[r2SCAN] tetragonal SrPd2Al9 [I41/amd]: permittivity at 633 nm (ε1) = -12, permittivity at 633 nm (ε2) = 27
[r2SCAN] monoclinic PtSbP [P21/c]: permittivity at 633 nm (ε1) = 23, permittivity at 633 nm (ε2) = 23